When Sc<sub>2</sub>Ni<sub>6</sub>Ga (space group C2/m) is calculated with r²SCAN, with independent particles, the imaginary refractive index k of the film at 193 nm is 1.82 and the film n at 193 nm is 1.07. We ran r²SCAN on YCo4B (space group P6/mmm) (remark: the magnetic order is undecided) and found that its net magnetization is 0.75 Bohr magnetons per atom. When it is measured, the saturation moment per atom is 0.443 μB. We ran r²SCAN, intrinsic part, bands filled at 300 K on TaBi<sub>7</sub>H<sub>2</sub> (space group C2/m) and found that its intrinsic spin Hall conductivity calculated with r²SCAN is 610 ħ/e S/cm and its r2SCAN spin Hall conductivity with spin polarization parallel to the spin current is 234 ħ/e S/cm. When SiC<sub>7</sub> (space group P-43m) is calculated with r²SCAN, the bulk modulus K is 348 GPa. When the (210) surface of LiScIrSb (space group F-43m) is calculated with r²SCAN, the specific surface energy is 1.27 J/m^2. When BaSr<sub>2</sub>PbTe<sub>4</sub> (space group Cmmm) is calculated with r²SCAN, the net magnetization is 0.00 Bohr magnetons per atom. We ran r²SCAN on the (201) surface of Tl3BiO3 (space group P213) (remark: perhaps lowered by a distortion) and found that its specific surface energy is 0.21 J/m^2. We ran r²SCAN on the (110) surface of Cu6Zn6Al (space group Fmm2) and found that its specific surface energy is 1.53 J/m^2. When delafossite CuCoO<sub>2</sub> (temperature: 300) is calculated with r²SCAN, the maximum directional lattice thermal conductivity at room temperature from the Boltzmann transport equation with r2SCAN is 110.87 W m-1 K-1, the mean κ<sub>lat</sub> at room temperature with no phonon–isotope scattering (r2SCAN phonon BTE) is 113.07 W m-1 K-1, the four-phonon scattering rate of heat-carrying phonons normalized to their total rate at room temperature (Boltzmann equation, r2SCAN functional) is 11.4 %, the mean free path above which phonons carry half of the heat at room temperature (Boltzmann transport, r²SCAN) is 132.6 nm, the κ<sub>lat</sub> along the a axis at room temperature from the phonon Boltzmann equation in r2SCAN is 110.25 W m-1 K-1 and the b-axis κ<sub>l</sub> at room temperature obtained by solving the BTE with the r²SCAN functional is 110.25 W m-1 K-1. We ran r²SCAN+rVV10 on the (001) surface of LiBi3S5 (space group C2/m) and found that its specific surface energy is 0.48 J/m^2. When Lu<sub>3</sub>YO<sub>6</sub> (space group Ia-3) is calculated with MPB, on r²SCAN with the gap of HSE06, the short-wavelength limit of anomalous group-velocity dispersion in a waveguide is 561 nm. When ZnAlON (space group Pmm2) is calculated with r²SCAN, the ρ<sub>calc</sub> is 4.61 g cm⁻³, the formation energy ΔE<sub>cp</sub> relative to the most competing phases is 56 meV/atom and the cohesive energy E<sub>c</sub> is 4.81 eV per atom. We ran Boltzmann equation in PET-MAD, on a structure that the potential relaxed and DFT didn't on AgAsS<sub>2</sub> (space group R-3) (temperature: 300) and found that its relative coherence contribution to the lattice thermal conductivity at room temperature (BTE, machine-learned potential) is 31.77 %, its 4ph share of the total scattering rate of heat-carrying phonons at room temperature (phonon BTE with an ML potential) is 14.5 %, its phonon mean free path at which the normalized cumulative κ<sub>L</sub> reaches 0.5 (BTE with an MLFF, T = 300 K) is 20.2 nm, its lattice contribution to the a-axis thermal conductivity at room temperature (MLFF + BTE) is 0.53 W m-1 K-1, its MLIP-BTE κ<sub>l</sub> ∥ b at room temperature is 0.53 W m-1 K-1 and its lattice thermal conductivity κ<sub>L</sub> in the c direction at room temperature from the phonon BTE with a machine learning interatomic potential is 0.39 W m-1 K-1. We ran r²SCAN on the (001) surface of K2GeH2 (space group P-1) and found that its E<sub>vac</sub> − E<sub>F</sub> is 2.15 eV. When GdSbSiO<sub>6</sub> (space group P312) is calculated with r²SCAN, the ρ<sub>calc</sub> is 6.28 g cm⁻³, the formation energy ΔE<sub>cp</sub> relative to the most competing phases is 55 meV/atom and the cohesive energy E<sub>c</sub> is 5.81 eV per atom. When the (30-31) facet of InBi (space group P-6m2) is calculated with GGA-PBEsol, the specific surface energy is 0.33 J/m^2. When PdBe<sub>2</sub> (space group P6<sub>3</sub>/mmc) is calculated with r²SCAN, from the optical spectrum, the free-carrier plasma frequency ω<sub>p</sub> is 5.40 eV. When Cu<sub>12</sub>Ti<sub>5</sub>O<sub>16</sub> (space group I23) is calculated with HSE, the net magnetization is 0.00 Bohr magnetons per atom. We ran GGA-PBEsol on Ni<sub>4</sub>Pt (space group I4/m) and found that its ρ<sub>el</sub>-ph (T = 300 K, lowest-resistivity direction) is 3.89 uOhm cm, its average phonon-limited current spin polarization is 73 %, its magnitude of the average transport spin polarization (electron–phonon scattering only) is 73 % and its largest phonon-limited transport spin polarisation along any direction is 73 %. When the (001) facet of V<sub>2</sub>Mo<sub>3</sub>H (space group I-4m2) is calculated with GGA-PBEsol, the specific surface energy is 2.95 J/m^2. When Mg<sub>12</sub>Ti<sub>3</sub>CO<sub>13</sub>N (space group P3m1) is calculated with r²SCAN, the ρ<sub>calc</sub> is 3.93 g cm⁻³, the formation energy ΔE<sub>cp</sub> relative to the most competing phases is 15 meV/atom, the cohesive energy E<sub>c</sub> is 5.55 eV per atom and the density of states at the Fermi level is 0.09 per eV per atom. When the (10-12) facet of Zr<sub>3</sub>B<sub>4</sub>N (space group P-6m2) is calculated with r²SCAN, the specific surface energy is 3.09 J/m^2. When W<sub>2</sub>IrN (space group P-6m2) is calculated with r²SCAN, with independent particles, the imaginary refractive index k of the film at 365 nm is 2.86 and the film n at 365 nm is 3.84. We ran HSE on NbTeCl<sub>3</sub>OF<sub>4</sub> (space group Cm) and found that its calculated minimum direct energy gap is 4.93 eV and its calculated band gap with SOC is 4.69 eV.